crystal & symmetry & system & functional & remark & energy of formation [eV] \\
\hline
Mg3Y2 & P4/mmm & V_Y[0] (8-fold site), Y-rich environment, 40 atoms per supercell & SevenNet-l3i5 (machine-learned potential) & - & 1.26 \\
Cd7HgSe7Te & Cm & neutral H interstitial, 32-atom cell, from the pure elements & r2SCAN+rVV10 & doubtful: it includes the strain energy of another functional's geometry & 1.38 \\
AlMn6Sn5Zr & P-6m2 & Al_Sn[0] (site 3 of 4), supercell size: 39 atoms, reference: pure elements & PET-OMat-S (machine-learned potential) & - & -0.21 \\
Ca2Pd2Si & Fdd2 & neutral Pd-on-Ca antisite, 30-atom cell, from the pure elements & MS1 & doubtful: it includes the strain energy of another functional's geometry & 1.14 \\
CrPSe4 & P-1 & Li_i[0], supercell size: 36 atoms, reference: pure elements & r2SCAN+rVV10 & - & -1.32 \\
BaF8Sr2Zn & P2/m & V_F[0] (3-fold site), supercell size: 36 atoms, reference: pure elements & PBEsol & - & 5.32 \\
Mg2Sc3Ag & P4/mmm & neutral Mg vacancy, 24-atom cell, from the pure elements & PBEsol & - & 1.78 \\
FeRh2S4 & I4_1/amd & V_Rh[0], supercell size: 28 atoms, reference: pure elements & HSE06 & doubtful: it includes the strain energy of another functional's geometry & 1.66 \\
Ba3ZrCr2O9 & P-3m1 & neutral Li interstitial, 30-atom cell, from the pure elements & BEEF-vdW & doubtful: it includes the strain energy of another functional's geometry & -0.19 \\
BaAgZn2 & R-3m & neutral N interstitial, 32-atom cell, from the pure elements & PBEsol & - & -0.29 \\
CoSiTa4 & P4/mcc & V_Ta[0], supercell size: 24 atoms, reference: pure elements & r²SCAN & - & 3.88 \\
O5Ta2 & Cmmm & V_O[0] (site 2 of 3), Ta-rich environment, 28 atoms per supercell & PET-OMAD-S (machine-learned potential) & - & 2.11 \\
Al2C2NbZr3 & P3m1 & Zr_Nb[0], supercell size: 32 atoms, reference: pure elements & r²SCAN & - & -0.42 \\
V2MoMn & P4/mmm & neutral Mo vacancy, 32-atom cell, from the pure elements & r²SCAN & - & 2.99 \\
Au3Cr & I4/mmm & Cr_i[0], Cr-rich environment, 32 atoms per supercell & N12 & doubtful: it includes the strain energy of another functional's geometry & 2.61 \\
C2SbSnZr4 & P-6m2 & V_Zr[0] (site 2 of 2), supercell size: 32 atoms, reference: pure elements & PET-OMat-S (machine-learned potential) & - & 4.20 \\